First-principles data

r2SCAN predicts that SrCuZnF7 (space group Pnma) has a magnetic moment per atom of 0.00 Bohr magnetons per atom.

r²SCAN+U gives BaNi4O8 (space group P-3m1) a magnetic moment per atom of 0.00 Bohr magnetons per atom.

r2SCAN gives GaV3Mo16S32 (space group P-43m) a magnetic moment per atom of 0.19 Bohr magnetons per atom.

r²SCAN+rVV10 gives PAt3O4 (space group Pbcn) a magnetic moment per atom of 0.00 Bohr magnetons per atom.

r2SCAN gives RhVO4 (space group P2/c) a magnetic moment per atom of 0.00 Bohr magnetons per atom.

r2SCAN gives ErMo3 (space group P2_1/c) (remark: 4f moments left out) a magnetic moment per atom of 0.00 Bohr magnetons per atom.

r2SCAN gives Mg3Mn2N4 (space group Cmcm) a magnetic moment per atom of 0.00 Bohr magnetons per atom.

r²SCAN+U predicts that BaCoPtO4 (space group P4/mbm) (remark: the magnetic order is undecided) has a magnetic moment per atom of 0.00 Bohr magnetons per atom.

r2SCAN predicts that ZnGeSiO5 (space group P1) has a magnetic moment per atom of 0.00 Bohr magnetons per atom.

r2SCAN predicts that Mn4SiB2 (space group C2/m) (remark: the magnetic order is undecided) has a magnetic moment per atom of 0.56 Bohr magnetons per atom.

r2SCAN predicts that Ca2CrH6 (space group Fm-3m) has a magnetic moment per atom of 0.22 Bohr magnetons per atom.

r2SCAN predicts that SrTiCu (space group P4/nmm) (remark: the magnetic order is undecided) has a magnetic moment per atom of 0.06 Bohr magnetons per atom.

r2SCAN gives orthorhombic MgSiN2 (space group Pna21) a magnetic moment per atom of 0.00 Bohr magnetons per atom.

r2SCAN predicts that Cr2W2O9 (space group Pmmn) has a magnetic moment per atom of 0.00 Bohr magnetons per atom.

r2SCAN gives MoGa2Si (space group C2/c) a magnetic moment per atom of 0.00 Bohr magnetons per atom.

r²SCAN+rVV10 predicts that ScIn3S6 (space group P2_1/m) has a magnetic moment per atom of 0.00 Bohr magnetons per atom.

r²SCAN+U gives Fe3MoO6 (space group P-1) a magnetic moment per atom of 0.20 Bohr magnetons per atom.

r2SCAN gives BaZnTi2N4 (space group P4/nmm) a magnetic moment per atom of 0.00 Bohr magnetons per atom.

r2SCAN predicts that Fe2PdAl3 (space group C2/m) has a magnetic moment per atom of 0.00 Bohr magnetons per atom.

r2SCAN predicts that Fe3Ga4Al3 (space group Im-3m) has a magnetic moment per atom of 0.16 Bohr magnetons per atom.

r²SCAN+U gives Ba2MnF7 (space group P21) (remark: the magnetic order is undecided) a magnetic moment per atom of 0.40 Bohr magnetons per atom.

r²SCAN+rVV10 gives BiMoS3 (space group Pma2) a magnetic moment per atom of 0.00 Bohr magnetons per atom.

r²SCAN+rVV10 gives Pt2Se (space group P2_1/m) a magnetic moment per atom of 0.00 Bohr magnetons per atom.

r2SCAN predicts that CaAgAl (space group P-6m2) has a magnetic moment per atom of 0.00 Bohr magnetons per atom.